Calculated properties

a-Al2O3 (7.2 OH/nm²), surface Al atom (bonded to 4 O, and to N of the adsorbate; 1.7 Å below the adsorbate-free surface's top heavy atom) beside intact adsorbed SiMe2(NMe2)2, adsorbed at a surface density of 0.90 × 10¹⁴ per cm²; PBEsol ΔSCF on r2SCAN+rVV10 geometries (remark: its lab check passed, but had no case like this; one small patch, and a learned potential made the glass; the surface is metastable, as it has a lower form); core-level Al 2p3/2 binding-energy shift (relative to the substrate's own line): 0.72 eV
AlN(0001) with 3/4 ML of F (1 ML = one per top-layer Al atom), surface Al atom (bonded to 3 N, and to C of the adsorbate; 1.7 Å below the adsorbate-free surface's top heavy atom) beside reacted AlMe2Cl (split into C2H6Al (on Al and F) and Cl (on Al)), adsorbed at a surface density of 1.00 × 10¹⁴ per cm²; PBEsol ΔSCF on r2SCAN+rVV10 geometries (remark: its lab check passed, but had no case like this; the slab has an unscreened polarization field; the slab's own field lowers the top's lines by roughly 0.55 eV against the substrate's; other products may be lower); core-level Al 2p3/2 binding-energy shift (relative to the substrate's own line): 0.03 eV
RuAl(110) (clean surface), surface Al atom (bonded to 6 Ru and 3 Al, and to C and Ru of the adsorbate; level with the adsorbate-free surface's top heavy atom) beside intact adsorbed tricarbonyl(1,3-cyclohexadiene)ruthenium, adsorbed at a surface density of 1.00 × 10¹⁴ per cm²; r2SCAN ΔSCF on r2SCAN+rVV10 geometries (remark: its lab check passed, but had no case like this); core-level Al 2p3/2 binding-energy shift (relative to the substrate's own line): 0.43 eV; initial-state part of the Al 2p3/2 shift (relative to the substrate's own line): 0.50 eV; final-state (screening) part of the Al 2p3/2 shift (relative to the substrate's own line): -0.07 eV
NiAl(110) (clean surface), surface Al atom (bonded to 6 Ni and 2 Al, and to O of the adsorbate; 0.2 Å above the adsorbate-free surface's top heavy atom) beside intact adsorbed Si(OEt)4, adsorbed at a surface density of 1.08 × 10¹⁴ per cm²; RPBE ΔSCF on r2SCAN+rVV10 geometries (remark: its lab check passed, but had no case like this; partly dissociated, with a bond stretched by over 18%); core-level Al 2p3/2 binding-energy shift (relative to the substrate's own line): 0.45 eV
SiO2(101) (α-cristobalite, single SiOH: 4.9 nm⁻²), Al atom (in C4H10AlO; bonded to O and C, and to 2 O of the surface) of the adsorbed product of the step O-H* + AlMe2(OiPr) → O-AlMe(OiPr)* + CH4, adsorbed at a surface density of 0.61 × 10¹⁴ per cm²; r2SCAN ΔSCF on r2SCAN+rVV10 geometries (remark: not checked against measurements; the product may have lower forms); core-level Al 2p3/2 binding-energy shift (relative to Al bonded to O and 2 C in gaseous AlMe2(OiPr)): 0.00 eV; initial-state part of the Al 2p3/2 shift (relative to Al bonded to O and 2 C in gaseous AlMe2(OiPr)): 0.58 eV; final-state (screening) part of the Al 2p3/2 shift (relative to Al bonded to O and 2 C in gaseous AlMe2(OiPr)): -0.58 eV